First-principles data

We ran r2SCAN+D3(BJ)-ATM on ZrAgGa (I4mm) and found that its DOS within ~0.2 eV of EF is 0.370 states/eV per atom, its mean carrier speed at the Fermi energy is 5.580 10⁵ m/s, its isotropically averaged Drude plasma energy is 4.366 eV, its in-plane Drude plasma frequency is 4.665 eV, its Drude plasma energy ħω_p along the c axis is 3.695 eV and its ρ0λ averaged over transport directions is 16.26 10⁻¹⁶ Ω m².